Simulation summary

Task: estimate the r²SCAN+rVV10 result for Rb$_{2}$Gd$_{2}$TeS$_{3}$ in P3m1, #156.
Answer: ΔE to next VB (same spin) 0.00 eV

Q: What does r²SCAN+U give for Ac$_{2}$MoSbO$_{8}$ in P$\bar{1}$, #2?
A: The ΔE to next VB (same spin) is 0.43 eV.

Task: estimate the r²SCAN result for RaLaZnRuO6 in Cm.
Answer: ΔE to next VB (same spin) 0.01 eV

Q: What does r²SCAN+rVV10 give for UAc2Tl2S6 in C2/m?
A: The ΔE to next VB (same spin) is 0.00 eV.

Q: What does r²SCAN+U give for Rb$_{3}$Fe(PO$_{4}$)$_{2}$ in C2/m, #12?
A: The ΔE to next VB (same spin) is 0.00 eV.

Task: estimate the r²SCAN result for SrRuSbO$_{6}$ in P312, #149.
Answer: ΔE to next VB (same spin) 0.04 eV

Q: What does r²SCAN+U+rVV10 give for Na$_{2}$CaMnBr$_{6}$ in R3, #146?
A: The ΔE to next VB (same spin) is 0.00 eV.

Q: What does r²SCAN+rVV10 give for Cs$_{3}$RbNp$_{2}$Se$_{6}$ in C2/m, #12?
A: The ΔE to next VB (same spin) is 0.04 eV.

Q: What does r²SCAN+rVV10 give for MnRh$_{2}$Te$_{4}$ in Fd$\bar{3}$m, #227?
A: The ΔE to next VB (same spin) is 0.00 eV.

Q: What does r²SCAN give for FeAl$_{2}$Se$_{4}$ in I$\bar{4}$, #82?
A: The ΔE to next VB (same spin) is 0.87 eV.

Q: What does r²SCAN+U give for CeU$_{2}$O$_{7}$ in C2/m, #12?
A: The ΔE to next VB (same spin) is 0.00 eV.

Q: What does r²SCAN+rVV10 give for Ba2Mn2Sb2O in P63/mmc?
A: The ΔE to next VB (same spin) is 0.00 eV.